| crystal | system | method | remark | result |
|---|---|---|---|---|
| bare a-HfO$_{2}$ | tricarbonyl(trimethylenemethane)ruthenium adsorbed on a full inhibitor layer of aniline (bound by aniline → C6H6N* + H*; 1.7 per nm²), 1.19 nm² supercell | transition-state theory on rev-vdW-DF2//r2SCAN+rVV10 | not checked against measurements; one patch of a glass that a learned potential made; with estimated vibrations | Arrhenius activation energy for molecular desorption (250 °C) 0.53 eV; decadic logarithm of the molecular desorption rate constant in s⁻¹ at 150 °C 11.2; decadic logarithm of the molecular desorption rate constant in s⁻¹ at 250 °C 12.5 |
| bare Ru(0001) surface | reaction Ru(EtCp)2 → C14H17Ru* + H* (by C-H scission; Ru(EtCp)2 = bis(ethylcyclopentadienyl)ruthenium) at a full inhibitor layer of (tert-butyl)(dimethylamino)dimethylsilane (bound by SiMe2(tBu)(NMe2) → SiC8H20N* + ½ H2; 1.9 per nm²), less one molecule per cell,, 1.57 nm² supercell | optB88-vdW//r2SCAN+rVV10 | not checked against measurements; an unconfirmed saddle; the inhibitors move aside, over an unknown barrier | TS energy relative to separated reactants -1.14 eV; E$_{a}$ from the adsorbed state 0.38 eV; inhibitor-induced shift in transition-state energy (inhibited minus uninhibited surface, each at its best site) 0.53 eV |